Calculated properties

FeNi3Al4 in P4/mmm, tetragonal (biaxially strained by +2.4% in the (100) plane, cell otherwise fixed) was studied in HSE06 hybrid DFT (remark: without LO-TO splitting), where its highest Γ-point phonon frequency equals 404 1/cm.

CdGa2S3Se in P1, triclinic was studied in HSE06 hybrid DFT, where its cell volume per atom equals 23.9 A^3/atom.

SrBeAsH in P3m1, trigonal was studied in PBEsol+D3(BJ), where its orientationally averaged electronic relative permittivity ε_r,∞ equals 8.969 and its directionally averaged long-wavelength refractive index equals 2.995.

Within HSE06+BSE, β-NbNO is found to have a real part of the complex refractive index at 589 nm with excitonic effects of 3.281.

zinc titanium nitride (ZnTiN2) in I-42d, tetragonal (+3.38% shear deformation between [001] and [100]) was studied in r2SCAN meta-GGA, where its static ε_r equals 14.5.

SiBiSe3 in R-3 was studied in r2SCAN+D3(BJ), where its lattice parameter along the a axis equals 6.794 Å, its unit cell dimension c equals 20.52 Å, its calculated density equals 5.758 g cm⁻³ and its mean nearest-neighbour distance equals 2.423 Å.

Within B3LYP, BaLuO6I in P312 is found to have a theoretical band-gap energy of 4.38 eV.

Within DFT (PBEsol), CaOBr in C2/m (remark: doubtful: two programs disagree under PBEsol) is found to have a cell volume per atom of 23.1 A^3/atom.